DFT results

Task: estimate the rVV10 result for Zr4Zn2In5 (space group P2/m).
Answer: DOS within ~0.4 eV of EF 0.488 states/eV per atom

Task: estimate the r2SCAN result for In2AgNi3 (space group P-6m2).
Answer: DOS within ~0.4 eV of EF 0.700 states/eV per atom

Q: What does r2SCAN give for neutral Ir_{Ta} in IrNb2Ta (space group P4_2/mmc) (calculated in a cell of 32 atoms)?
A: The DOS within ~0.4 eV of EF is 0.683 states/eV per atom.

Task: estimate the vdW-DF-cx result for AlCu5Ni6 (space group Immm).
Answer: DOS within ~0.4 eV of EF 1.109 states/eV per atom

Q: What does HISS give for P_{S} in V2CS (space group R-3m) (1-in-7 replacement)?
A: The DOS within ~0.4 eV of EF is 0.387 states/eV per atom.

Q: What does HSEsol give for W2VGeSi5 (space group I4mm)?
A: The DOS within ~0.4 eV of EF is 0.204 states/eV per atom.

Task: estimate the HSE06 result for Hf_{Sr} in RhSrBaGe (space group R3m) (1-in-7 replacement).
Answer: DOS within ~0.4 eV of EF 0.717 states/eV per atom

Task: estimate the optB88-vdW result for I_{S} (site 1 of 2) in ordered PtS0.5SeTe0.5 (space group Cm) (1-in-6 replacement).
Answer: DOS within ~0.4 eV of EF 0.284 states/eV per atom